First-principles data

Mn on Si's site in 3C-SiC (F-43m) (charge +1, 2 unpaired electrons) was studied in r2SCAN + T-matrix (remark: not checked against measurements; the defect's scattering is probably a little low; a charged defect's resonance can depend on the cell's size; leaves out scattering by the defect's spin or reorientation), where its frequency of the lowest phonon-scattering resonance, sharp or broad, determined from scattering phase shifts equals 7.2 THz.